DFT results

1. Bi2GaIn (space group #115): PBE calculated density 6.792 g/cm3, mean nearest-neighbour (NN) spacing 2.852 Å, unit cell dimension a 4.698 Å, lattice parameter c 6.675 Å, ⟨d⟩ from the Bi site to its 4 NNs 2.883 Å
2. LaBa2AsO6 (space group #225): WC mean atomic volume 14.9 Å3/atom